When triclinic C$_{19}$H$_{12}$ClN$_{3}$O [P-1] is calculated with r²SCAN+rVV10, the cell volume per atom is 9.8 Å³/atom.
We ran r2SCAN on monoclinic Ba$_{2}$Sr$_{3}$Ga$_{4}$ [P2$_{1}$/c] and found that its n(Ba 5p) per atom summed over filled states is 6.0, its band center ε_5p − E$_{F}$ of occupied Ba states is -14.13 eV, its n(Ga 4s) per atom summed over filled states is 1.5, its band center ε_4s − E$_{F}$ of occupied Ga states is -5.75 eV, its n(Ga 4p) per atom summed over filled states is 3.0 and its band center ε_4p − E$_{F}$ of occupied Ga states is -1.22 eV.
We ran r2SCAN on tetragonal Ca$_{2}$Rh$_{4}$PdSb$_{3}$ [P-4m2] and found that its ρλ product along the least favorable axis is 25.8 ×10⁻¹⁶ Ω m².
When orthorhombic Ca$_{2}$CdAsP [Cmc2$_{1}$] is calculated with r²SCAN+rVV10, the zz component of the P electric-field-gradient tensor in its principal axis system is -4.68 ×10²¹ V/m² and the phosphorus electric field gradient (EFG) asymmetry parameter is 0.36.
When K4Cu3(HAsO4)2(AsO4)2 [P21/c] is calculated with r²SCAN shifted to the HSE06 gap, the photon energy at which the direct absorption coefficient reaches 1 μm⁻¹ is 4.20 eV, the theoretical optical absorption onset relative to E$_{g}$ is 0.04 eV, the photon energy at which the direct absorption coefficient reaches 10 μm⁻¹ is 4.21 eV, the α$_{dir}$(589 nm) is 0.00 per μm and the ideal solar cell efficiency for a 0.5 μm thick absorber with direct absorption only is 0.0 %.
When rhombohedral FrPaBr$_{6}$ [R-3m] is calculated with r²SCAN+rVV10, the ΔE(VB1–VB2) is 0.00 eV.
When tetragonal MgAg$_{8}$ [I4/mmm] is calculated with r2SCAN, the absorptive part of the interband relative permittivity at 0.5 eV is 44, the absorptive part of the interband relative permittivity at 0.75 eV is 11, the absorptive part of the interband relative permittivity at 1 eV is 5.2, the absorptive part of the interband relative permittivity at 1.25 eV is 2.9, the absorptive part of the interband relative permittivity at 1.5 eV is 1.8 and the absorptive part of the interband relative permittivity at 2 eV is 0.87.
When tetragonal MgHf$_{2}$ZrN [P4/mmm] is calculated with r2SCAN, the cell volume per atom is 17.9 Å³/atom.
When tetragonal ScPdAu [I4mm] is calculated with r2SCAN, the average imaginary part of the interband relative permittivity (800–2500 nm) is 24.
We ran r2SCAN on orthorhombic CePaS$_{3}$ [Pnma] and found that its magnetic moment per atom is 0.00 μB/atom.
When monoclinic Cs$_{2}$PuO$_{2}$F$_{4}$ [C2/m] is calculated with r2SCAN, the magnetic moment per atom is 0.22 μB/atom.
We ran r2SCAN on ZrFeSi [Pnma] and found that its C$_{44}$ is 115 GPa, its C$_{55}$ is 97.4 GPa and its C$_{66}$ is 142 GPa.